With r2SCAN+rVV10//rev-vdW-DF2, we obtain for cyclo[CCH(O)CH2CH2CHCH] adsorbed on Ru(10-11) (remark: the same calculation in rev-vdW-DF2 missed its lab check) an energy of formation from H2O(g), CH4(g) and H2(g) of 4.98 eV. With HSE06 on r2SCAN geometries, we obtain for an In atom (neighbours O at 2.15, 2.15, 2.19, 2.19, 2.23 and 2.24 Å; nearest metal Ga at 2.96 Å; 4.83 Å from the defect) at an O vacancy (charge +1; the missing O was bonded to 1 In, 1 Ga and 1 Zn; nearest metals Ga at 1.7 Å, Zn at 2.1 Å, In at 2.2 Å, Zn at 2.8 Å and Zn at 3.0 Å) in amorphous InGaZnO4 (remark: not checked against measurements; a learned potential made the glass; this method's Ga and In couplings were 30 to 70% too small in two measured radicals; the isotropic part lacks core polarization; this form is never the stable one in HSE06) a ¹¹⁵In isotropic hyperfine coupling constant of 32.3 MHz, a smallest-magnitude principal value of the ¹¹⁵In hyperfine tensor of 31.0 MHz, an intermediate-magnitude principal value of the ¹¹⁵In hyperfine tensor of 31.0 MHz and a largest-magnitude principal value of the ¹¹⁵In hyperfine tensor of 35.0 MHz. Calculations on a C atom (in a molecule with no bond to the surface; bonded to H and 2 N; C-N 1.33 Å) of intact adsorbed 1,2,4-triazole on α-cristobalite SiO2(101) slab with single (Q3) silanols at a coverage of 4.9 nm⁻² (coverage 0.61 per nm²) with r2SCAN ΔSCF on r2SCAN+rVV10 geometries (remark: its lab check passed, but had no case like this) yield a C 1s BE (vs. E_vac of the adsorbate-free surface, one-point calibration to experiment) of 292.97 eV. With RPBE//r2SCAN+rVV10, we obtain for the reaction Hf* + F* + CF3COOH(g) → Hf(CF3COO)* + HF(g) at a top Hf atom (originally bonded to already come out onto the surface, 6.3 Å from its site, and has 6 F) on fluorinated (-111) facet of m-HfO2 carrying 18.3 F per square nanometre (in a rebuilt form of the surface, 1.31 nm² cell) (remark: not checked against measurements; the surface has many rebuilt forms, and lower ones may exist; the surface is metastable, as it has a lower form) a reaction energy for uptake of the ligand of 1.29 eV. Calculations on a Ta atom (in C8H24N4Ta; bonded to 4 N, and to Si of the surface) of reacted Ta(NMe2)5 (split into C6H18N3Ta (on Si) and 2 × C2H6N (on Si)) on bare Si(100) in the p(2×2) buckled-dimer reconstruction (coverage 0.85 per nm²) with r2SCAN on r2SCAN+rVV10 geometries (remark: other products may be lower) yield a Bader charge on Ta in the ground state of 2.13 e. With HSE06 (partly with r2SCAN force constants) + T-matrix and Boltzmann transport, we obtain for the As_{In} defect in bixbyite In2O3 [Ia-3, no. 206] (S6-symmetric In site, charge +2, no free-carrier scattering, 1e20 defects/cm³) (remark: the same calculation in r2SCAN missed its lab check on dopants that give free carriers; the defect's scattering is probably a little low) a κL (300 K, boundary MFP 20 nm) of 3.50 W/m-K, a κL (300 K, boundary MFP 100 nm) of 5.72 W/m-K and a κL (300 K, boundary MFP 1000 nm) of 9.49 W/m-K. Calculations on the C_{Si}-C_{N} complex in beta-Si3N4 [P63/m, no. 176] (charge +1, on the N site with 3 Si at 1.73 Å) with DFT (r2SCAN) yield a q_Bader(Si) for one atom 2.6 Å from the defect center of 3.06 e, a q_Bader(N) for one atom 3.0 Å from the defect center of -2.32 e, an average partial charge from Bader analysis of 2 silicon atoms 3.2 Å away from the defect center of 3.07 e, a q_Bader(N) for one atom 3.2 Å from the defect center of -2.31 e, a q_Bader(Si) for one atom 3.4 Å from the defect center of 3.08 e and a q_Bader(N) for one atom 3.5 Å from the defect center of -2.31 e. Calculations on Bi on Al's site in wurtzite AlN [P63mc] (neutral, 1e20 defects/cm³) with HSE06 (partly with r2SCAN force constants) + T-matrix and Boltzmann transport (remark: the same calculation in r2SCAN missed its lab check) yield an average phonon-defect relaxation rate 1/τ at 2 THz, force-constant change only of 2.2 ns⁻¹, an average phonon-defect relaxation rate 1/τ at 3 THz, force-constant change only of 21 ns⁻¹, an average phonon-defect relaxation rate 1/τ at 4 THz, force-constant change only of 200 ns⁻¹, an average phonon-defect relaxation rate 1/τ at 6 THz, force-constant change only of 160 ns⁻¹, an average phonon-defect relaxation rate 1/τ at 8 THz, force-constant change only of 110 ns⁻¹ and an average phonon-defect relaxation rate 1/τ at 12 THz, force-constant change only of 53 ns⁻¹.